## Ag3 K1 Te4 V1 in R3m
r²SCAN+rVV10 results
states at Fermi level with spin-orbit coupling: 0.34 per eV per atom

## Au1 In1 Pd1 Sc1 in F-43m
r²SCAN results
states at Fermi level with spin-orbit coupling: 0.47 per eV per atom

## Ag2 Na1 S4 U1 in I-4m2
r²SCAN results
states at Fermi level with spin-orbit coupling: 0.13 per eV per atom

## Pt1 Zn1 Zr2 in Amm2
r²SCAN results
states at Fermi level with spin-orbit coupling: 0.82 per eV per atom
cohesive energy with spin-orbit coupling: 5.15 eV/atom

## Cl3 F4 Pb1 in P-1
r²SCAN+rVV10 results
states at Fermi level with spin-orbit coupling: 0.19 per eV per atom

## Ag3 Hf1 Zr1 in P4/nmm
r²SCAN results
states at Fermi level with spin-orbit coupling: 0.29 per eV per atom

## Cu1 Hf4 Rh3 in I4/mmm
r²SCAN results
states at Fermi level with spin-orbit coupling: 0.69 per eV per atom
cohesive energy with spin-orbit coupling: 6.17 eV/atom

## La1 Pd6 Sb4 in P-6m2
r²SCAN results
states at Fermi level with spin-orbit coupling: 0.35 per eV per atom

## Bi5 Sr2 Zn1 in I4mm
r²SCAN+rVV10 results
states at Fermi level with spin-orbit coupling: 0.57 per eV per atom

## Ba2 O6 Pa1 Zr1 in P4/mmm
r²SCAN results
states at Fermi level with spin-orbit coupling: 0.42 per eV per atom

## CuAu5Ga4 in C2/m
r²SCAN results
states at Fermi level with spin-orbit coupling: 0.32 per eV per atom

## Ir8 Rh1 in I4/mmm
r²SCAN results
states at Fermi level with spin-orbit coupling: 0.88 per eV per atom
cohesive energy with spin-orbit coupling: 6.28 eV/atom

## Mg1 Pd3 Sb1 in P2/m
r²SCAN results
states at Fermi level with spin-orbit coupling: 0.34 per eV per atom

## Ge1 Sn1 Te2 Zr2 in P-4m2
r²SCAN results
states at Fermi level with spin-orbit coupling: 0.16 per eV per atom

## Ag1 Ra1 Se3 Yb1 in Cmcm
r²SCAN+rVV10 results
states at Fermi level with spin-orbit coupling: 0.56 per eV per atom

## Bi1 Te1 Ti3 in P21/m
r²SCAN results
states at Fermi level with spin-orbit coupling: 0.55 per eV per atom

## Ag5 Ca6 Pt1 in Cmmm
r²SCAN results
states at Fermi level with spin-orbit coupling: 0.71 per eV per atom

## As1 La1 Pd1 Rh1 Sb1 in P4/nmm
r²SCAN results
states at Fermi level with spin-orbit coupling: 0.39 per eV per atom

## Al5 Pt4 Y2 in Fmmm
r²SCAN results
states at Fermi level with spin-orbit coupling: 0.33 per eV per atom
cohesive energy with spin-orbit coupling: 5.33 eV/atom

## Rh2In2Sn in P-3m1
r²SCAN results
states at Fermi level with spin-orbit coupling: 0.41 per eV per atom

## Cr2 Se6 Ta1 in C2/m
r²SCAN+rVV10 results
states at Fermi level with spin-orbit coupling: 0.34 per eV per atom

## Ti4InC2Bi in P-6m2
r²SCAN results
states at Fermi level with spin-orbit coupling: 0.39 per eV per atom

## Nb2 Ta1 Te8 W1 in Imm2
r²SCAN+rVV10 results
states at Fermi level with spin-orbit coupling: 0.23 per eV per atom

## As3 Ba2 Pt1 in Fmmm
r²SCAN+rVV10 results
states at Fermi level with spin-orbit coupling: 0.43 per eV per atom

## Ni2RhIrAl4 in R-3m
r²SCAN results
states at Fermi level with spin-orbit coupling: 0.62 per eV per atom
cohesive energy with spin-orbit coupling: 5.23 eV/atom

## Co2 Ir1 in Cm
r²SCAN results
states at Fermi level with spin-orbit coupling: 0.80 per eV per atom
cohesive energy with spin-orbit coupling: 5.20 eV/atom

## B2 Fe2 Hf1 in I4/mmm
r²SCAN results
states at Fermi level with spin-orbit coupling: 0.29 per eV per atom
cohesive energy with spin-orbit coupling: 6.09 eV/atom

## FeRhPt3 in Cmcm
r²SCAN results
states at Fermi level with spin-orbit coupling: 0.73 per eV per atom
cohesive energy with spin-orbit coupling: 5.28 eV/atom

## P1 W1 in P-6m2
r²SCAN results
states at Fermi level with spin-orbit coupling: 0.37 per eV per atom
cohesive energy with spin-orbit coupling: 5.88 eV/atom

## La2MgAu4Zn3 in P-4m2
r²SCAN results
states at Fermi level with spin-orbit coupling: 0.66 per eV per atom

## Hf2 In3 Ti3 in Immm
r²SCAN results
states at Fermi level with spin-orbit coupling: 0.51 per eV per atom

## Au1 Hf1 Zn1 in P63/mmc
r²SCAN results
states at Fermi level with spin-orbit coupling: 0.51 per eV per atom